Simulation summary

r2SCAN+rVV10 gives Sb4Te5Se (P2/m) an exfoliation energy of 20.1 meV/Å^2.
DFT (r2SCAN) predicts that Ca26Hg(O2)27 (I4/mmm) has a magnetic moment per atom of 0.00 μB/atom.
DFT (r2SCAN) predicts that the (100) face of ZrMnIr (Imma) has a surface energy per unit area of 2.24 J m⁻².
DFT (r2SCAN) gives TmIr (Pm-3m) a density ρ of 15.91 g/cm³, a formation energy ΔEcp relative to the most competing phases of -48 meV per atom and a DOS(EF) of 0.34 per eV per atom.
DFT (r2SCAN) gives the (0001) surface of Sc9Al3O2 (P-3m1) an energy of oxygen adsorption with the regularized-restored SCAN (r²SCAN) functional of -4.32 eV.
hybrid DFT (HSE06) gives LiAlF4 (P21/c) a calculated minimum vertical gap between the valence and conduction bands of 10.28 eV.
DFT (r2SCAN) gives CaGa2Sb2 (R-3m) a formation energy E_f of the most favorable swap defect between two different elements of 1.59 eV.
DFT (r2SCAN) predicts that MgPd4Au4 (I4/mmm) has a heat of formation of -0.30 eV/atom.
DFT (r2SCAN) gives Sc2Ni5B4 (C2/m) a volume per atom of 10.8 Å^3/atom.
RPBE gives Sc4Sb3Se (Cmmm) (remark: +0.11 eV on another face) a RPBE adsorption energy of N of 0.36 eV.
the study of a defect (r2SCAN, against HSE06's band edges, with one trapped carrier's self-interaction removed) predicts that interstitial Li in ZrSiO4 (I41/amd) has an E_form (mid-gap Fermi level, growth conditions favoring the defect) of -0.08 eV and an interstitial formation energy at mid-gap (elemental reference) of -1.31 eV.
DFT (r2SCAN) predicts that ScV2Al4 (I4/mmm) has a volume per atom of 16.2 Å^3/atom.
DFT (r2SCAN) predicts that Ba2Ge3 (Cmcm) has a magnetic moment per atom of 0.00 μB/atom.
DFT (r2SCAN) predicts that La3Ir2B2N3 (I4/mmm) has a magnetic moment per atom of 0.00 μB/atom.
hybrid DFT (HSE06) gives Ca3UO6 (R-3) a calculated band gap Eg of 4.16 eV.
DFT (r2SCAN) gives Li2Cd3O4 (C2/m) a volume per atom of 12.3 Å^3/atom.